Within r2SCAN+D3(BJ), the (100) surface of Cu₂AlTeSe₂ (Cmc2₁, no. 36) (17.7 Å film) is found to have a density of electronic states g(E) within roughly 0.2 eV on either side of the Fermi level of 0.592 states/eV per atom.
The (010) surface of CaAgGe₂ (P2₁/m, no. 11) (6.4 Å film) was studied in PBEsol, where its density of electronic states g(E) within roughly 0.2 eV on either side of the Fermi level equals 0.344 states/eV per atom.
Sr₂Ag₂In (C2/c, no. 15) was studied in LDA, where its density of electronic states g(E) within roughly 0.2 eV on either side of the Fermi level equals 0.633 states/eV per atom.
The (110) surface of tantalum monoxide (TaO) (Pm3̄m, no. 221) (15.8 Å film) was studied in AM05, where its density of electronic states g(E) within roughly 0.2 eV on either side of the Fermi level equals 0.442 states/eV per atom.
Within PBEsol, the (101̄0) surface of Ca₃Mg₄Y₂ (P3̄m1, no. 164) (9.5 Å film) is found to have a density of electronic states g(E) within roughly 0.2 eV on either side of the Fermi level of 1.237 states/eV per atom.
Within r2SCAN+SOC, the (10-11) surface of ZrTa2Ir2Ga2 (R-3m) (7.4 Å film) is found to have a density of electronic states g(E) within roughly 0.2 eV on either side of the Fermi level of 0.658 states/eV per atom.
Within HISS, Y₂Co₂Zn (Immm, no. 71) is found to have a density of electronic states g(E) within roughly 0.2 eV on either side of the Fermi level of 0.365 states/eV per atom.
Within rev-vdW-DF2, the (100) surface of BaIrNiAs₂ (I4̄m2, no. 119) (4.0 Å film) is found to have a density of electronic states g(E) within roughly 0.2 eV on either side of the Fermi level of 0.847 states/eV per atom.
Within HSE06, the (001) surface of AgZn4 (C2/m) (5.5 Å film) (remark: doubtful) is found to have a density of electronic states g(E) within roughly 0.2 eV on either side of the Fermi level of 0.325 states/eV per atom.
The (010) surface of Y₆Au₅Sn (Cmmm, no. 65) (15.2 Å film) was studied in r2SCAN+D3(BJ), where its density of electronic states g(E) within roughly 0.2 eV on either side of the Fermi level equals 0.522 states/eV per atom.
Within HISS, HfPdAu₂ (Pmmn, no. 59) is found to have a density of electronic states g(E) within roughly 0.2 eV on either side of the Fermi level of 0.283 states/eV per atom.
The (112̄0) surface of FePtPdNi (R3m, no. 160) (5.3 Å film) was studied in PBEsol, where its density of electronic states g(E) within roughly 0.2 eV on either side of the Fermi level equals 1.366 states/eV per atom, its spin polarization near E_F equals -67.69 % and its largest atomic spin magnetic moment equals 3.123 Bohr magnetons.